DFT results

Au (space group Fm-3m), Ag on Au's site at the coherent twin boundary on (111) by r2SCAN (VASP) (remark: not checked against measurements) → E_seg at the site nearest the fault plane, negative for binding 0.002 eV, minimum segregation energy among sites near the fault, negative if attractive 0.000 eV
Ag (space group Fm-3m), Rh on Ag's site at the intrinsic stacking fault on (111) by PBEsol on r2SCAN geometries (remark: not checked against measurements) → E_seg at the site nearest the fault plane, negative for binding 0.055 eV, minimum segregation energy among sites near the fault, negative if attractive 0.001 eV
Ru (space group P63/mmc), Pt on Ru's site at the top of the slip by 1/3[-12-10] on (10-10) by RPBE on r2SCAN geometries (remark: not checked against measurements; the reference site may not be converged) → E_seg at the site nearest the fault plane, negative for binding -0.226 eV
Cu (space group Fm3̄m), Bi_Cu at the ISF on the (111) plane by DFT-r2SCAN (remark: not checked against measurements) → E_seg at the site nearest the fault plane, negative for binding -0.131 eV